BaCu2P4 [I4/mmm] by PET-OMat-S (machine-learned potential) → volume 19 Å³ per atom
Ru5Ir6Co [Immm] by DFT-PBEsol → lowest optical phonon at the zone centre (negative if imaginary) 123.7 cm⁻¹
W2STe3 [Pmn21], substitutional Cl impurity at the S site, 1/4 substitution by DFT-HSE06 → theoretical widest gap near the Fermi level 0.452 eV, theoretical gap between filled and empty levels 0.000 eV
Ca2IrPd3Ga4 [C222] by HSEsol → density of states within about 0.4 eV of the Fermi level 0.330 states/eV per atom
(10-10)-oriented Pt5Al surface [P-62m], slab thickness = 4.1 Å by DFT-r2SCAN → work function 5.3 eV
Ti4C2GeSn [P-6m2], Mg substituting for Sn, 1 in 4 by BEEF-vdW (remark: doubtful) → substitution energy 0.3 eV
Ca2AgGaN [P21/m], (010) surface, 7.2 Å film by DFT-r2SCAN → surface energy 1.0 J/m²
Cs2In2As2O [C2/m] by DFT (LDA) (remark: doubtful) → hole mass (harmonic mean over directions) 0.491 m_e
NbAu [Cmme], (100) surface, 5.4 Å film by DFT-r2SCAN → density of states within about 0.2 eV of the Fermi level 0.714 states/eV per atom
tetragonal bismuthyl bromide [P4/nmm], neutral vacant Br site, 24 atoms per supercell by r2SCAN+D3(BJ) → mean outward shift of the defect site's first shell of neighbours -0.009 Å, largest shift of a host atom 0.051 Å
Sr3InAlSi2 [Imm2] by DFT-r2SCAN → density of states within about 0.2 eV of the Fermi level 0.266 states/eV per atom
(100)-oriented V7Cr surface [I4/mmm], slab thickness = 6.2 Å by vdW-DF-C09 → density of states within about 0.2 eV of the Fermi level 1.540 states/eV per atom
(10-10)-oriented SrPb2Te3 surface [P-3m1], slab thickness = 11.9 Å by HISS (remark: doubtful: it includes the strain energy of another functional's geometry) → surface energy 0.5 J/m²
WMoS2Te2 [Pm], P substituting for Te (site 2 of 4), 1 in 8 by rVV10 → theoretical gap between filled and empty levels 0.000 eV
(101)-oriented V5W4Cr surface [P4/mmm], slab thickness = 11.8 Å by DFT-r2SCAN → surface energy 3.5 J/m²
Hf15TiIr8 [R-3m] by DFT-PBEsol → density of states within about 0.4 eV of the Fermi level 0.926 states/eV per atom
wurtzite magnesium telluride, substitutional Sn impurity at the Mg site, 1/24 substitution by DFT-HSE06 → theoretical widest gap near the Fermi level 2.151 eV, theoretical gap between filled and empty levels 2.151 eV [lab value: undoped MgTe (β, wurtzite, P63mc): band gap 3.49 eV (direct)]
MgZrCo4 [F-43m], substitutional Al impurity at the Mg site, 1/4 substitution by DFT-r2SCAN → density of states within about 0.4 eV of the Fermi level 0.895 states/eV per atom, spin polarisation near the Fermi level -49.18 %, largest spin moment on one atom 1.660 μB
WMo2S6 [Cm], sheet, 1L by rVV10 → ionization potential 6.0 eV
RuTlTeO6 [P312], (11-20) surface, 10.5 Å film by HISS → electron affinity 6.8 eV
CaAg2Ga2 [P4/nmm], neutral vacant Ga site (4-fold site), 30 atoms per supercell by DFT-r2SCAN → mean outward shift of the defect site's first shell of neighbours -0.189 Å, largest shift of a host atom 0.230 Å
W2GeSi3 [P21/m], (001) surface, 7.9 Å film by DFT-PBEsol → work function 4.8 eV
Ba2MnO4 [I4/mmm], (001) surface, 13.1 Å film by DFT-r2SCAN (remark: not the ground state) → density of states within about 0.2 eV of the Fermi level 0.149 states/eV per atom, spin polarisation near the Fermi level 82.52 %, largest spin moment on one atom 2.608 μB
(100)-oriented MgVGe surface [P4/nmm], slab thickness = 3.8 Å by DFT-HSE06 → density of states within about 0.2 eV of the Fermi level 0.647 states/eV per atom
(100)-oriented BaAg2GeS4 surface [I222], slab thickness = 10.0 Å by HISS (remark: doubtful: a label or description may not fit the structure that was computed) → theoretical smallest direct gap 2.594 eV
CoCu2Al4 [R-3m], neutral Al antisite on the Cu site, pure-element reservoirs, 28-atom supercell by DFT-r2SCAN → formation energy 0.4 eV
(010)-oriented CdHg2SeTe2 surface [Cmc21], slab thickness = 7.8 Å by HSE12s → ionization potential 5.7 eV
lithium orthoniobate (Li3NbO4) [I4/mmm], (100) face, slab thickness = 8.2 Å by DFT-r2SCAN → ionization potential 6.4 eV
(110)-oriented Hf5Ru4In surface [P4/mmm], slab thickness = 4.5 Å by DFT-HSE06 (remark: doubtful) → density of states within about 0.2 eV of the Fermi level 0.624 states/eV per atom
(110)-oriented YTaN2O surface [Pmc21], slab thickness = 9.0 Å by DFT-PBEsol → ionization potential 4.6 eV
palladium (Pd) [R-3m], (0001) face, slab thickness = 4.5 Å by DFT-r2SCAN → theoretical band gap 0.0 eV [lab value: bulk Pd (Fm-3m): band gap 0 eV (a metal, no gap)]
(11-20)-oriented In2AuCoSb2 surface [R-3m], slab thickness = 4.4 Å by r2SCAN+rVV10 → density of states within about 0.2 eV of the Fermi level 0.512 states/eV per atom